Computed values

Compound  Symmetry  Case  Functional  Remark  Result
Ta6WC7  C2/m  neutral W vacancy, 56-atom cell  r²SCAN  -  average nearest-neighbor outward relaxation at the defect site 0.032 angstrom; maximum displacement of a host atom from its unrelaxed position 0.091 angstrom
orthorhombic HfAuIn  #63  -  mBEEF  doubtful: it includes the strain energy of another functional's geometry  formation enthalpy -0.41 eV atom⁻¹
MnCu2Al Heusler alloy  Fm-3m  -  PBEsol+DMFT  -  maximum long-time d-shell magnetic moment in the paramagnetic phase 3.254 μ_B; largest instantaneous d-electron local moment 3.443 μ_B
tetragonal Fe5PtPdNi3  #99  -  PET-OMat-S (machine-learned potential)  -  formation enthalpy -0.07 eV atom⁻¹